formula, space group, theory, total magnetic moment per atom [μ_B/atom]
Fe2CoPd3Ni2, No. 47, AM05, 1.3
gadolinium aluminate, No. 156, r2SCANh, 1.4
GdPd9Tl2, R-3m, PBE+U, 0.6
EuCo9Ge4, No. 140, PBE+U, 0.0
Rb2CrW5O18, No. 65, PBE+U, 0.1
Li3Fe2F7, C2/c, DFT (r2SCAN), 0.0
AgFe5O8, No. 53, DFT (r2SCAN), 0.4
Fe2CoNi, No. 99, DFT (PBEsol), 1.9